At the r2SCAN on HSE06 geometries level, Cl replacing N (Cl_N) in wurtzite AlN (charge +1, spin 1/2, about Cs symmetry, nucleus: Al with 3 N at 1.85 to 1.87 Å, 1 Cl at 2.46 Å and 2 Al at 2.59 to 2.60 Å, with the most spin) (remark: the isotropic part lacks core polarization) shows an isotropic hyperfine parameter a for ²⁷Al of 285 MHz and a ²⁷Al dipolar hyperfine coupling b (A_∥ = a_iso + 2b) of 34.1 MHz.
According to r2SCAN on HSE06 geometries, a F–H defect pair (F_O–H_i) in α-Al2O3 in R-3c, no. 167 (charge -1, spin 1/2, about C1 symmetry, nucleus: Al with 1 F at 1.82 Å and 5 O at 1.91 to 2.06 Å, 2.66 Å from the atom with the most spin) (remark: this charge is never the stable one; the isotropic part lacks core polarization) has an isotropic hyperfine parameter a for ²⁷Al of 409 MHz and a ²⁷Al dipolar hyperfine coupling b (A_∥ = a_iso + 2b) of 16.3 MHz.